Calculated properties

NaLiVF<sub>6</sub> in P312 by r²SCAN => mass density 3.245 g cm⁻³, average nearest-neighbor distance ⟨d<sub>NN</sub>⟩ 1.919 Å, a-axis lattice constant 5.061 Å, c lattice constant 4.496 Å, mean distance between the vanadium site and the 6 closest atoms 1.857 Å